* InGaN₂ (indium gallium nitride) in Cm, O_N (site 8 of 8), site fraction 1/16: MACE-MPA-0 (machine-learned potential) substitution energy E_sub -2.23 eV
* AuCuSn2 in P-1, Ga substituting for Sn (site 3 of 3), 1 in 12: HSE06 substitution energy E_sub -0.01 eV
* Cu2ZnSiSe4 in Pmn21, Au substituting for Cu, 1 in 8: r2SCAN+D3(BJ)-ATM substitution energy E_sub 0.87 eV
* α-SrSiO3 in C2/c, Sc substituting for Sr (site 1 of 2), 1 in 6: HSE06 (remark: doubtful: it includes the strain energy of another functional's geometry) substitution energy E_sub 2.00 eV
* antifluorite Mg₂Si, Ir_Mg, site fraction 1/32: LAK (remark: doubtful: it includes the strain energy of another functional's geometry) substitution energy E_sub 1.25 eV
* Ta₂WCN₂ in P1, S_N (site 2 of 2), site fraction 1/12: PBEsol (remark: doubtful: it relaxed to a cell whose proportions differ from the given one's by over 8%) substitution energy E_sub 3.30 eV
* Hf₂TiSe₄Te₂ in C2/m, La_Hf, site fraction 1/6: BEEF-vdW (remark: doubtful: it includes the strain energy of another functional's geometry) substitution energy E_sub -0.17 eV
* MgO₂ (magnesium oxide) in Pa3̄, Br_Mg, site fraction 1/8: r2SCAN substitution energy E_sub 10.21 eV